Task: estimate the DFT-r2SCAN result for monoclinic In<sub>2</sub>Ga<sub>3</sub>Bi (C2/m).
Answer: permittivity at 633 nm (ε1) -21 and permittivity at 633 nm (ε2) 33

Q: What does DFT-r2SCAN give for tetragonal LaCoPN (P4/nmm)?
A: The permittivity at 633 nm (ε1) is 7.8 and the permittivity at 633 nm (ε2) is 4.0.